DFT results

According to PBEsol, HgMg4O5 in C2/m, No. 12 has an electron effective mass of 0.29 electron masses. At the PBEsol level, Mg2SiO4 in P-3m1 shows a static dielectric constant of 7.7. When Mg2SiO4 (Pnma) is measured, the static permittivity is 6.22. According to BEEF-vdW, SnIrSSe3 in Pm has a volume of 23.1 Å³ per atom. According to MEAM (force field), CoNi7 in R-3m, No. 166 has a volume of 11.0 Å³ per atom. According to HSE12s, CdMg3Se3Te3Zn2 in Cm, No. 8 has a calculated smallest direct gap of 2.297 eV. At the rVV10 level, C12H10P2Te2 in P1, No. 1 (P = 4 GPa) shows an electron effective mass of 2.03 electron masses. At the HSE06 level, InSSc2 in R-3m, No. 166 shows a volume of 20.8 Å³ per atom. At the PBEsol level, CuGa4InSe8 in P-42m, No. 111 shows a lattice constant a of 5.466 Å, a lattice constant c of 11.27 Å, a density of 5.370 g/cm³ and a mean distance to the nearest neighbour of 2.443 Å. According to PBEsol, Al4PSb3 in R3m, No. 160 has a volume of 27.0 Å³ per atom. At the r2SCAN+D3(BJ) level, Br2C4F6Te in C2/c, No. 15 shows a density of 3.132 g/cm³, a mean distance to the nearest neighbour of 1.589 Å, a lattice constant a of 9.403 Å, a lattice constant b of 11.47 Å, a lattice constant c of 9.165 Å and a β of the conventional cell of 105.3 °. According to PET-OMAD-S (machine-learned potential), Hf5Te4 in I4/m, No. 87 (under +4.5% shear between [001] and [100]) has an energy relative to the unstrained cell of 8.277 meV/atom and a shear stress of 2.498 GPa. At the SevenNet-0 (machine-learned potential) level, CuLuO3 in Pm-3m, No. 221 (using the LaCuO3 cell parameters) shows a bulk modulus of 133 GPa.